Simulation summary

Experimentally, Tm (phase not stated) has an ordered moment of 7 μB (for Tm, 4.2 K, 4 up 3 down antiphase structure, neutron diffraction). HSEsol predicts that Tm (space group Fm-3m) has a maximum atom-resolved spin moment of 1.026 μ_B.